Relaxed structures from a DFT study of Al(CH3CH(CH2)CH3)2Cl adsorbed on Al-terminated D023-ZrAl3(110)

They can include metastable forms and reference structures, such as a clean host or a free molecule. Learned potentials proposed many of the starting structures, and made any amorphous part.

A slab (Al111C8ClH18Zr30), relaxed in rev-vdW-DF2 with the first 80 atoms held:
168
Lattice="16.5987 0 0 -7.5872 14.7631 0 0 0 27.5" pbc="T T F"
Al 8.299 0 6
Al 15.389 0.738 6
Al 5.881 1.476 6
Al 12.971 2.215 6
Al 3.462 2.953 6
Al 10.552 3.691 6
Al 1.044 4.429 6
Al 8.134 5.167 6
Al -1.375 5.905 6
Al 5.715 6.643 6
Al -3.794 7.382 6
Al 3.296 8.12 6
Al 10.386 8.858 6
Al 0.878 9.596 6
Al 7.968 10.334 6
Al -1.541 11.072 6
Al 5.549 11.81 6
Al -3.959 12.549 6
Al 3.131 13.287 6
Al -6.378 14.025 6
Al 3.546 0.37 7.417
Zr 10.692 1.2 7.417
Zr 1.07 1.753 7.417
Al 8.216 2.583 7.417
Al -1.292 3.323 7.417
Zr 5.854 4.153 7.417
Zr 12.831 4.705 7.417
Al 3.379 5.535 7.417
Al 10.47 6.275 7.417
Zr 1.017 7.105 7.417
Zr 7.994 7.658 7.417
Al -1.458 8.488 7.417
Al 5.633 9.228 7.417
Zr -3.82 10.058 7.417
Zr 3.157 10.611 7.417
Al 10.303 11.441 7.417
Al 0.796 12.181 7.417
Zr 7.942 13.011 7.417
Zr -1.68 13.563 7.417
Al 5.466 14.393 7.417
Al 8.299 0 8.834
Al 15.389 0.738 8.834
Al 5.881 1.476 8.834
Al 12.971 2.215 8.834
Al 3.462 2.953 8.834
Al 10.552 3.691 8.834
Al 1.044 4.429 8.834
Al 8.134 5.167 8.834
Al -1.375 5.905 8.834
Al 5.715 6.643 8.834
Al -3.794 7.382 8.834
Al 3.296 8.12 8.834
Al 10.386 8.858 8.834
Al 0.878 9.596 8.834
Al 7.968 10.334 8.834
Al -1.541 11.072 8.834
Al 5.549 11.81 8.834
Al -3.959 12.549 8.834
Al 3.131 13.287 8.834
Al -6.378 14.025 8.834
Zr 3.488 0.276 10.25
Al 10.634 1.106 10.25
Al 1.127 1.846 10.25
Zr 8.273 2.676 10.25
Zr -1.349 3.229 10.25
Al 5.797 4.059 10.25
Al 12.889 4.799 10.25
Zr 3.436 5.629 10.25
Zr 10.413 6.182 10.25
Al 0.96 7.012 10.25
Al 8.051 7.752 10.25
Zr -1.401 8.582 10.25
Zr 5.576 9.134 10.25
Al -3.877 9.964 10.25
Al 3.214 10.704 10.25
Zr 10.36 11.534 10.25
Zr 0.738 12.087 10.25
Al 7.885 12.917 10.25
Al -1.623 13.657 10.25
Zr 5.523 14.487 10.25
Al 8.305 0 11.553
Al 5.876 1.479 11.577
Al 3.458 2.955 11.583
Al 1.043 4.429 11.584
Al -1.372 5.904 11.583
Al -3.793 7.379 11.581
Al 10.389 8.857 11.581
Al 7.962 10.333 11.584
Al 5.548 11.817 11.553
Al 3.136 13.284 11.631
Al 15.369 0.748 11.725
Al 12.984 2.2 11.725
Al 10.539 3.698 11.719
Al 8.154 5.151 11.72
Al 5.707 6.645 11.707
Al 3.309 8.113 11.702
Al 0.866 9.612 11.714
Al -1.54 11.072 11.692
Al -3.986 12.562 11.717
Al -6.366 14.018 11.718
Zr 10.673 1.185 13.048
Zr 5.847 4.136 13.047
Zr 8.017 7.658 13.044
Zr -3.827 10.046 13.048
Zr -1.686 13.587 13.031
Zr 1.069 1.765 13.052
Zr 12.842 4.711 13.053
Zr 1.023 7.116 13.072
Zr 3.185 10.62 13.071
Zr 7.937 12.998 13.052
Al 3.49 0.297 13.403
Al 8.262 2.67 13.413
Al -1.345 3.239 13.416
Al 3.427 5.602 13.4
Al 10.431 6.191 13.413
Al 5.607 9.12 13.357
Al 10.354 11.518 13.411
Al 0.747 12.107 13.362
Al 5.471 14.425 13.416
Al -1.385 8.604 13.477
Al 8.27 0.016 14.176
Al 5.869 1.478 14.226
Al 3.456 2.954 14.234
Al 1.041 4.437 14.234
Al -1.371 5.913 14.233
Al -3.782 7.381 14.227
Al 10.395 8.853 14.232
Al 7.988 10.317 14.234
Al 5.606 11.763 14.172
Al 3.057 13.29 14.417
Al 5.722 6.633 14.515
Al 3.311 8.104 14.501
Al -1.565 11.117 14.487
Al 15.364 0.737 14.559
Al 12.968 2.181 14.559
Al 10.547 3.684 14.556
Al 8.148 5.161 14.556
Al -3.975 12.565 14.551
Al -6.371 14.023 14.555
Al 0.932 9.613 14.66
Al 3.254 11.118 15.994
H 3.306 14.29 16.263
H 5.441 8.843 16.408
H 0.443 13.166 16.728
C 3.251 13.249 16.662
Cl 1.183 10.277 16.921
H 8.542 0.089 17.047
H 4.289 13.102 17.014
H 5.464 11.267 17.195
H 3.194 8.152 17.301
C 5.151 9.149 17.436
C 4.609 10.581 17.368
C 0.905 13.832 17.473
C 4.096 8.161 17.938
H 7.2 9.738 17.915
C 2.3 13.359 17.878
H 4.49 7.132 17.971
H 6.828 8.039 18.305
C 6.417 9.062 18.295
H 2.196 12.364 18.348
H 0.233 13.876 18.344
H 4.204 10.871 18.36
H 10.611 0.551 18.513
C 2.904 14.299 18.928
H 3.763 8.432 18.954
H 6.201 9.351 19.337
H 3.895 13.949 19.254
H 2.257 14.369 19.815
